Simulation summary

Within r2SCAN, VNi7 [Fm-3m] (remark: doubtful) is found to have a unit-cell parameter a of 7.000 angstrom. Within r2SCAN, MgLa₁₄Bi [P4/mmm] is found to have a unit-cell parameter a of 7.242 angstrom and a c-axis length of 10.69 angstrom.